DFT results

PBEsol gives Ba3Lu2O6 (101) [I4/mmm] (12.6 Å slab) a surface formation energy of 0.69 J m-2. r2SCAN+rVV10 gives the (010) surface of K2BF6 [Cm] (7.8 Å film) an electronic DOS in a window of about ±0.2 eV centered on the Fermi energy of 0.623 states/eV per atom. HSE06 gives O5TaV (100) [P4/n] (13.6 Å slab) a theoretical energy gap of 3.11 eV. r²SCAN gives TiIr [Cmcm] a lattice parameter a of 6.897 Å, a cell length b of 8.191 Å, a c of 4.207 Å, a density of 13.42 g/cm3, an avg. NN distance rNN of 2.645 Å and a min. internuclear distance of 2.635 Å. LDA gives B4NbTi2 (100) [Immm] (7.6 Å slab) an electron work function of 4.04 eV. r²SCAN gives Br4Cl2RuTl2 (110) [C2/m] (17.0 Å slab) a VBM depth below vacuum of 6.09 eV. LDA gives AlScZr [I4mm] an electronic DOS in a window of about ±0.2 eV centered on the Fermi energy of 0.803 states/eV per atom and a Fermi velocity averaged over the Fermi surface of 3.238 10⁵ m/s. LDA gives Ag_Ge (site 4 of 4) in Ge4SSe3 [P2_1] (sublattice concentration 1/16) (remark: doubtful: it includes the strain energy of another functional's geometry) a ΔE_sub of 0.85 eV. PBEsol+SOC gives δ-Al3Pd2 an electronic DOS in a window of about ±0.4 eV centered on the Fermi energy of 0.239 states/eV per atom. MS1 gives Pb_Se (q = 0) (site 2 of 2) in Pb4Se3Te [I4/mmm] (simulation box of 40 atoms) a theoretical energy gap between occupied and unoccupied states of 0.000 eV. r2SCAN+D3(BJ) predicts that a sheet of NbS10Sn2Ti2 [C2/m] (number of layers: 2) (remark: doubtful: the cells may differ in a second way, such as a distortion that only some of them made, so their differences needn't come from the stated change) has an electronic DOS in a window of about ±0.2 eV centered on the Fermi energy of 0.158 states/eV per atom. r2SCAN+SOC gives Ag2CaF8Zn [C2/m] an electronic DOS in a window of about ±0.4 eV centered on the Fermi energy of 0.409 states/eV per atom. HSE06 gives Ag4AlGa [P321] a mean atomic volume of 16.9 Å³/atom. r2SCAN+D3(BJ) predicts that a neutral Rh-on-Sb antisite (5-fold site) in La2YRh4Sb3 [P-4m2] (30-atom cell) has an electronic DOS in a window of about ±0.4 eV centered on the Fermi energy of 0.649 states/eV per atom. r²SCAN predicts that MgNiSi [Pnma] has a mean atomic volume of 14.1 Å³/atom. Measurements on TiNi3 (P63/mmc) find a = 5.093, c = 8.32 Å (DO24). r²SCAN predicts that eta-TiNi3 [P63/mmc] has a lattice parameter a of 5.056 Å, a c of 8.242 Å, a density of 8.152 g/cm3, an avg. NN distance rNN of 2.489 Å and a min. internuclear distance of 2.442 Å. r2SCAN+D3(BJ) gives Ag2GeHgSe4 [I-42m] a mean atomic volume of 26.1 Å³/atom. vdW-DF-cx predicts that Y_Sc (site 2 of 2) in InN2Sc [P3m1] (sublattice concentration 1/8) has a theoretical widest gap in the density of states around EF of 1.238 eV and a theoretical energy gap between occupied and unoccupied states of 1.238 eV. r²SCAN gives Al5Co2Ir2Ni [P2/m] an electronic DOS in a window of about ±0.2 eV centered on the Fermi energy of 0.393 states/eV per atom. mTASK gives a sheet of Hf2SnS4Se2 [Cm] (1 layer) a directionally averaged hole effective mass (harmonic mean) of 0.379 m_e. HSE06 gives HfMg3Ni4 (110) [P4/mmm] (4.3 Å slab) an electronic DOS in a window of about ±0.2 eV centered on the Fermi energy of 0.356 states/eV per atom. PBEsol predicts that V_P (q = 0) (next to 1 B) in Al2B3Ga3P8 [P222] (simulation box of 32 atoms) has a theoretical widest gap in the density of states around EF of 0.298 eV and a theoretical energy gap between occupied and unoccupied states of 0.000 eV. PBEsol gives Al8Fe6IrPt [I4/mmm] an electronic DOS in a window of about ±0.4 eV centered on the Fermi energy of 0.839 states/eV per atom, a spin polarization around the Fermi energy of -47.10 %, a maximum spin magnetic moment on a single atom of 0.733 μB and an enthalpy of mixing ΔH_mix from the P4/mmm end members Fe3PtAl4 and Fe3IrAl4 of -1.559 meV per atom. r²SCAN gives Pd3Pt4 (010) [Immm] (7.8 Å slab) an electron work function of 5.47 eV. HSE06 predicts that Na_Cd in stannite CdCu2GeTe4 (sublattice concentration 1/4) has a theoretical widest gap in the density of states around EF of 0.760 eV and a theoretical energy gap between occupied and unoccupied states of 0.000 eV. SG4 gives TaNb2MoGe8 [Pm] an electronic DOS in a window of about ±0.4 eV centered on the Fermi energy of 0.467 states/eV per atom. r2SCAN+D3(BJ)-ATM gives Ga3InO8Sr2 [R-3m] a mean atomic volume of 13.1 Å³/atom. PBEsol predicts that V_Sr (q = 0) (9-fold site) in InOSr3 [Pmma] (simulation box of 30 atoms) has an electronic DOS in a window of about ±0.4 eV centered on the Fermi energy of 0.545 states/eV per atom. optB88-vdW predicts that In6NiRh5 (001) [P2/m] (6.8 Å slab) (remark: doubtful: it includes the strain energy of another functional's geometry) has a surface formation energy of 1.14 J m-2. HSE06 gives the (110) surface of Y2PdAg [P4/mmm] (14.9 Å film) (remark: doubtful) an electronic DOS in a window of about ±0.2 eV centered on the Fermi energy of 0.558 states/eV per atom. PBEsol predicts that CoIr2Ni [I4/mmm] has a lattice parameter a of 3.708 Å and a c of 7.113 Å. r²SCAN gives Sr substituting for La in LaYbS3 [Cmcm] (1 in 6) a lattice parameter a of 3.964 Å, a cell length b of 12.65 Å, a c of 9.594 Å, an average bond length at the dopant site (8 nearest neighbors) of 3.112 Å and a change in average atomic volume of 0.110 %.